First-principles data

crystal  space group  case  method  remark  lowest of the three principal elastic dipole components, charge +2, Fermi level pinned to the VBM (positive = lattice dilation) [eV]  elastic dipole tensor, middle principal component, q = +2, E$_{F}$ at VBM, positive if the defect expands the lattice [eV]  largest principal value of the elastic dipole tensor in charge state +2 with the Fermi level at the VBM (positive for lattice expansion) [eV]
monoclinic InGaZnO$_{4}$  P2/m, #10  nitrogen-nitrogen pair (N$_{O}$–N$_{O}$), cations ordered, energetically most favourable configuration at each charge  r2SCAN meta-GGA  the spin is unsure; the supercell may bias an open shell's anisotropy; not checked against measurements  6.4  11.9  20.5